Calculated properties

Q: What does r2SCAN+D3(BJ) give for Cd2SnSiO6 (space group R3)?
A: The volume per atom is 11.5 A^3/atom.

Q: What does DFT-LDA give for orthorhombic ordered Mg0.25Zn0.75S0.5Se0.5 (space group Amm2)?
A: The enthalpy of formation is -0.92 eV atom⁻¹.